First-principles data

compound  space group  theory  result
orthorhombic MoHfO₅  Pmn2₁  GGA-PBEsol  lowest zone-center optical phonon frequency (negative if imaginary) -101.3 cm⁻¹
tetragonal FeZrRbAs₂  I-4m2  GGA-PBEsol  lowest zone-center optical phonon frequency (negative if imaginary) 64.49 cm⁻¹
tetragonal In₃P₂As  I-4m2  SevenNet-l3i5 (machine-learned potential)  lowest zone-center optical phonon frequency (negative if imaginary) 62.35 cm⁻¹
trigonal LuYLa₂O₆  P3m1  GGA-PBEsol  lowest zone-center optical phonon frequency (negative if imaginary) 64.01 cm⁻¹; mean electronic dielectric constant ε∞ 4.740; polarization-averaged long-wavelength refractive index 2.177; refractive index difference ne − no -0.037
tetragonal Zn₂CuMn  P4/mmm  GGA-PBE  lowest zone-center optical phonon frequency (negative if imaginary) 126.2 cm⁻¹
trigonal GaInNAs  P3m1  PET-MAD-S 1.6 (machine-learned potential)  lowest zone-center optical phonon frequency (negative if imaginary) 64.08 cm⁻¹
rhombohedral ordered InSe₀.₅S₀.₅  R3m  MACE-MPA-0+D3(BJ) (machine-learned potential)  lowest zone-center optical phonon frequency (negative if imaginary) 47.65 cm⁻¹
monoclinic Sn₂Si₃C₂Ge₃  Cm  GGA-PBE  lowest zone-center optical phonon frequency (negative if imaginary) 47.26 cm⁻¹
trigonal ordered Mg₀.₅Zn₀.₅Se  P3m1  PET-OMAD-S (machine-learned potential)  lowest zone-center optical phonon frequency (negative if imaginary) 47.32 cm⁻¹
monoclinic Mg₂Ge₃O₈  C2/m  rigid-ion Morse (force field)  lowest zone-center optical phonon frequency (negative if imaginary) 165.0 cm⁻¹
tetragonal SnSi₂Ge₃  I-4m2  PET-OMat-S (machine-learned potential)  lowest zone-center optical phonon frequency (negative if imaginary) 61.90 cm⁻¹
orthorhombic VNb₃  Pmma  PET-OMat-S (machine-learned potential)  lowest zone-center optical phonon frequency (negative if imaginary) 65.26 cm⁻¹